GaAlO3 [R-3], (0001) surface, 13.4 Å film
functional: DFT (PBE)
surface energy: 0.9 J/m2

zinc-blende cadmium oxide, (110) surface plane, 3.6 Å film
functional: DFT (PBE)
remark: doubtful: it includes the strain energy of another functional's geometry
surface energy: 0.7 J/m2
expt.: CdO (Fm-3m): mean surface energy = 0.5 J/m² (rough surface enthalpy from heat of dissolution of powder, heat of solution calorimetry)

Li2AgGe [R-3m], (0001) surface, 14.4 Å film
functional: DFT (r2SCAN)
surface energy: 0.5 J/m2

NiCu [P-6m2], (11-20) surface, 8.6 Å film
functional: MEAM (force field)
surface energy: 1.6 J/m2

eta-Sn4Au [No. 68], (001) surface plane, 9.8 Å film
functional: vdW-DF
surface energy: 0.4 J/m2

rhombohedral ZnMgO2 [No. 160], (11-20) surface plane, 4.8 Å film
functional: r2SCAN+rVV10
surface energy: 1.5 J/m2

L12 Fe3Pd [Pm-3m], (111) surface, 4.2 Å film
functional: DFT (PBEsol)
surface energy: 2.2 J/m2

xenotime YPO4 [I41/amd], (110) surface, 7.3 Å film
functional: DFT (r2SCAN)
surface energy: 1.1 J/m2

hexagonal MgKAs [No. 186], (11-20) surface plane, 8.9 Å film
functional: DFT (PBEsol)
surface energy: 0.3 J/m2

trigonal Ga3In2AlAs6 [No. 157], (10-10) surface plane, 18.4 Å film
functional: PBEsol+D3(BJ)
remark: doubtful: it includes the strain energy of another functional's geometry
surface energy: 0.8 J/m2

cubic tin disulfide [No. 227], (001) surface plane, 7.8 Å film
functional: revTPSS
remark: doubtful: it includes the strain energy of another functional's geometry
surface energy: 0.3 J/m2

trigonal GaInNAs [No. 156], (11-20) surface plane, 7.5 Å film
functional: DFT (r2SCAN)
remark: doubtful: it includes the strain energy of another functional's geometry
surface energy: 0.6 J/m2

rock-salt lead sulfide, (001) surface plane, 12.0 Å film
functional: DFT (PBE)
surface energy: 0.1 J/m2

monoclinic GeSiO4 [No. 4], (001) surface plane, 7.1 Å film
functional: PBEsol+D3(BJ)
remark: doubtful: it includes the strain energy of another functional's geometry
surface energy: 1.7 J/m2

orthorhombic ZnMnTe2 [No. 58], (001) surface plane, 4.2 Å film
functional: DFT (LDA)
surface energy: 0.3 J/m2

IrMoO5 [Amm2], (010) surface, 9.8 Å film
functional: DFT (PBE)
surface energy: 0.6 J/m2

tetragonal SnGeO4 [No. 113], (001) surface plane, 12.2 Å film
functional: DFT (PBEsol)
surface energy: 2.3 J/m2

baddeleyite-type NbNO [No. 14], (001) surface plane, 7.6 Å film
functional: DFT (PBE)
remark: doubtful: it includes the strain energy of another functional's geometry
surface energy: 1.2 J/m2

ZrWTe8 [P422], (110) surface, 18.3 Å film
functional: DFT (PBEsol)
surface energy: 0.3 J/m2

monoclinic Cd2As3I [No. 15], (001) surface plane, 7.8 Å film
functional: DFT (PBEsol)
surface energy: 0.5 J/m2

orthorhombic TaHfSi [No. 62], (010) surface plane, 5.4 Å film
functional: PET-MAD-S 1.6 (machine-learned potential)
surface energy: 2.8 J/m2

Cd2STe [P3m1], (11-20) surface, 8.7 Å film
functional: DFT (PBE)
remark: doubtful: it includes the strain energy of another functional's geometry
surface energy: 0.1 J/m2

tetragonal PtIr4 [No. 87], (110) surface plane, 8.6 Å film
functional: PET-MAD-S 1.6 (machine-learned potential)
surface energy: 3.1 J/m2

rhombohedral AlGaNP [No. 160], (11-20) surface plane, 5.3 Å film
functional: DFT (PBEsol)
remark: doubtful: it includes the strain energy of another functional's geometry
surface energy: 0.9 J/m2

Heusler InAu2Sc, (110) surface plane, 9.5 Å film
functional: DFT (r2SCAN)
surface energy: 1.0 J/m2

Ca3S2Se [P-6m2], (11-20) surface, 10.0 Å film
functional: PET-OMat-S (machine-learned potential)
surface energy: 0.7 J/m2

IrPdSi2 [Pmn21], (100) surface, 3.5 Å film
functional: DFT (r2SCAN)
remark: doubtful: it includes the strain energy of another functional's geometry
surface energy: 1.5 J/m2

rutile (titanium dioxide), (100) surface plane, 13.9 Å film
functional: DFT (PBEsol)
remark: doubtful: it includes the strain energy of another functional's geometry
surface energy: 0.8 J/m2
expt.: TiO2 (rutile, P42/mnm): mean surface energy = 2.2 J/m² (calorimetry)

CdHgTe2 [P3m1], (11-20) surface, 4.7 Å film
functional: PW91
remark: doubtful: it includes the strain energy of another functional's geometry
surface energy: 0.1 J/m2

D022 titanium trialuminide, (100) surface plane, 5.8 Å film
functional: MEAM (force field)
surface energy: 1.5 J/m2

trigonal Al3PtIr [No. 156], (11-20) surface plane, 4.2 Å film
functional: WC
remark: doubtful: it includes the strain energy of another functional's geometry
surface energy: 1.8 J/m2

β-TaNO, (001) surface plane, 5.2 Å film
functional: DFT (PBEsol)
remark: doubtful: it includes the strain energy of another functional's geometry
surface energy: 1.7 J/m2